With r2SCAN+rVV10//rev-vdW-DF2, we obtain for CHCHCHCHC* → CCHCHCHC* + H* on Ir(211) (remark: not checked against measurements) a ΔE_rxn (species adsorbed separately) of -0.33 eV.

With r2SCAN+rVV10, we obtain for the reaction MoO2Cl2 → MoOCl2* + O* at a full inhibitor layer of HCOOH (bound by HCOOH → CHO2* + ½ H2; 7.2 per nm²) on clean (110) surface of molybdenum (in-plane cell area 1.54 nm²) (remark: not checked against measurements) a ΔE, separated reactants → adsorbed products of -0.92 eV.

Calculations on the reaction CH2N* → HCN* + H* on Al/Ir-terminated IrAl(110) with RPBE//rev-vdW-DF2 (remark: not checked against measurements) yield a ΔE_rxn (species adsorbed separately) of 0.29 eV.

Calculations on the reaction CHICO* + O* → CICO* + OH* on Ru(0001) with optB88-vdW//rev-vdW-DF2 (remark: not checked against measurements) yield a ΔE_rxn (species adsorbed separately) of 4.00 eV.

Calculations on SiHF* → SiF* + H* on Rh(211) with optB88-vdW//rev-vdW-DF2 (remark: not checked against measurements) yield a ΔE_rxn (species adsorbed separately) of -1.21 eV.

Calculations on the reaction cyclo[CH2CH2CH2CH2CH2]* → cyclo[CH2CH2CH2CH2CH]* + H* on Al-terminated Al3Ti(110) with optB88-vdW//rev-vdW-DF2 (remark: not checked against measurements) yield a ΔE_rxn (species adsorbed separately) of 0.53 eV.

Calculations on Cl loss from SiH3Cl* to give SiH3* and Cl* on the Si-terminated (112) facet of tetragonal-phase MoSi2 already carrying 12.1 O adatoms per nm² (slab cell with a surface area of 1.24 nm²) with r2SCAN+rVV10//rev-vdW-DF2 (remark: not checked against measurements; the surface itself rearranges; the layer has a lower arrangement that the search missed; may include a further rebuilding of the surface) yield a ΔE_rxn (species adsorbed separately) of -0.18 eV.

Calculations on the reaction [C8H11O2Si]* + Ru(tmm)(CO)3 → [C8H11O2Si]Ru(tmm)(CO)2* + CO (Ru(tmm)(CO)3 = tricarbonyl(trimethylenemethane)ruthenium) at a full inhibitor layer of trimethoxy(phenyl)silane (bound by SiPh(OMe)3 + H* → SiC8H11O2* + CH4O; 2.1 per nm²), less one molecule per cell, on amorphous SiO2 with 4.1 OH/nm² (in-plane cell area 1.45 nm²) with HSE06-D3(BJ)//r2SCAN+rVV10 (remark: not checked against measurements; one patch of a glass that a learned potential made; the reference layer relaxed to a lower form; the separated products may be too high; the slab has a lower form) yield an energy of the separated products relative to the separated reactants of 1.26 eV.

Calculations on the reaction MoOCl4 → MoOCl3* + Cl* at a full inhibitor layer of butanethiol (bound by BuSH → C4H9* + S* + ½ H2; 2.7 per nm²), less one molecule per cell, on clean (110) surface of tungsten (in-plane cell area 1.48 nm²) with r2SCAN+rVV10 (remark: not checked against measurements; other bonds change too) yield a ΔE, separated reactants → adsorbed products of -5.64 eV.

With RPBE//rev-vdW-DF2, we obtain for the TiSi(210) surface reaction C2H4* → CH2CH* + H* (Si-terminated slab, cell edges b < c < a) (remark: not checked against measurements) a ΔE_rxn (species adsorbed separately) of -0.02 eV.

Calculations on the reaction O-H* + SiH3(NSi2H6) → O-SiH3* + disilazane (first ligand exchange) on hydroxylated (-111) surface of monoclinic HfO2, bearing 2.3 terminal and 2.3 bridging OH groups per square nanometre (in-plane supercell area 1.31 nm²) with r2SCAN+rVV10 (remark: not checked against measurements) yield an energy of reaction from isolated reactants to isolated products, at the best site identified of -0.82 eV.